Simulation summary

* Si(111), with one H on each top Si atom, then modified (added H: 5.2 per nm²), recoil ejection of SiH3 from the surface, 1.15 nm² cell, 0 K, initial velocity along the outward normal given to the whole SiH$_{3}$ unit, which is anchored by 1 Si-Si bond and whose Si sits 0.55 Å below the top atom: PBEsol on r2SCAN geometries (remark: the same calculation in r2SCAN missed its lab check on differences between elements' cohesive energies) unrelaxed removal energy of neutral SiH$_{3}$ (all atoms fixed) 3.07 eV
* amorphous SiO2 with 4.1 Si-CH3 per nm², recoil ejection of Si(CH3)2 from the surface, recoil group: whole Si(CH$_{3}$)$_{2}$, direction: outward normal, Si-O bonds to surface: 2, depth of group's Si below highest atom: 2.64 Å, cell: 1.45 nm², temperature: 0 K: PBEsol on r2SCAN geometries (remark: not checked against measurements; a learned potential made the glass) unrelaxed removal energy of neutral Si(CH$_{3}$)$_{2}$ (all atoms fixed) 11.23 eV
* bare MgO(100), recoil ejection of Mg from the surface, kick along the outward normal to the Mg atom, which has 5 Mg-O bonds to the surface and lies 0.04 Å below the highest atom, 1.41 nm² cell at 0 K: r2SCAN+rVV10 on r2SCAN geometries (remark: not checked against measurements) energy cost of removing a neutral magnesium atom with all atomic positions fixed 11.31 eV
* initially bare TiN(100), then modified (N replaced by 2 O: 8.4 per nm²), recoil ejection of O from the surface, outward normal impulse on an outermost oxygen atom bound to the surface via 2 titanium neighbors, 0.71 nm² simulation cell at 0 K: r2SCAN+rVV10 on r2SCAN geometries (remark: not checked against measurements) energy cost of removing a neutral oxygen atom with all atomic positions fixed 9.32 eV
* chlorinated monoclinic HfO2(-111), with 2.3 terminal Cl and 6.9 bridging Cl per nm², recoil ejection of Cl from the surface, outward normal impulse on the chlorine atom, bound to the surface via 2 hafnium neighbors and recessed 0.69 Å from the highest atom, 1.31 nm² simulation cell at 0 K: HSE06 on r2SCAN geometries (remark: not checked against measurements) energy cost of removing a neutral chlorine atom with all atomic positions fixed 5.22 eV
* rearranged form of amorphous Si3N4 with NH2 and NH, then modified (added HCl: 5.2 per nm²), recoil ejection of NH4 from the surface, kick along the outward normal to the group NH4 as a whole, which has no covalent bonds to the surface and whose N lies 1.01 Å below the highest atom, 1.16 nm² cell at 0 K: PBEsol on r2SCAN geometries (remark: not checked against measurements; it's an ion on the surface but leaves neutral, so this includes moving an electron; a learned potential made the glass) unrelaxed removal energy of neutral NH$_{4}$ (all atoms fixed) 5.25 eV
* (2×1)-reconstructed Si$_{0.5}$Ge$_{0.5}$(100) surface with one H bonded to each dimer atom and 4.9 HF per nm² added afterward, recoil ejection of F from the surface, outward normal impulse on an outermost fluorine atom bound to 1 surface silicon atom, 1.22 nm² simulation cell at 0 K: r2SCAN+rVV10 on r2SCAN geometries (remark: not checked against measurements) energy cost of removing a neutral fluorine atom with all atomic positions fixed 6.77 eV
* Ru(0001), with a full layer of H in fcc hollows, recoil ejection of H from the surface, outward normal impulse on an outermost hydrogen atom bound to the surface via 3 ruthenium neighbors, 1.01 nm² simulation cell at 0 K: r2SCAN meta-GGA (remark: this method missed its lab check on differences between elements' cohesive energies) energy cost of removing a neutral hydrogen atom with all atomic positions fixed 2.90 eV